DFT results

Ba2AuGa3 (space group Fmmm)
functional: r²SCAN
absorption of a small sphere in water (400 to 700 nm): 24 μm²/μm³
absorption of a small sphere in water (700 to 1350 nm): 6.2 μm²/μm³

ZrAs (space group R3m)
functional: r²SCAN
absorption of a small sphere in water (400 to 700 nm): 13 μm²/μm³
absorption of a small sphere in water (700 to 1350 nm): 5.3 μm²/μm³

PdNiV2 (space group P4/mmm)
functional: r²SCAN
absorption of a small sphere in water (400 to 700 nm): 10 μm²/μm³
absorption of a small sphere in water (700 to 1350 nm): 4.5 μm²/μm³

Pd3CaSi2 (space group P6/mmm)
functional: r²SCAN
absorption of a small sphere in water (400 to 700 nm): 24 μm²/μm³
absorption of a small sphere in water (700 to 1350 nm): 6.8 μm²/μm³